compound	space group	case	method	result
Mo2CrIr5 intermetallic	Amm2	-	PBEsol	average DOS within approximately ±0.4 eV of the Fermi level 0.688 states/eV per atom
MnAl intermetallic	Pm-3m	bismuth replacing manganese (Bi_Mn), substituted fraction x = 1/16	r2SCAN+rVV10	substitutional energy 3.85 eV